Simulation summary

crystal & system & functional & remark & isotropic ¹¹⁹Sn hyperfine coupling constant A$_{iso}$ [MHz] & anisotropic ¹¹⁹Sn hyperfine coupling constant b (A∥ = a + 2b) [MHz] \\
\hline
rutile SnO$_2$ & carbon atom occupying an oxygen lattice site, charge +3, spin 1/2, about C1 symmetry, nucleus: Sn with 5 O at 2.00 to 2.04 Å, 2.81 Å from the atom with the most spin & PBEsol on HSE06 geometries & this charge is never the stable one; a lower, rearranged state exists; the isotropic part lacks core polarization & -839 & -40.3 \\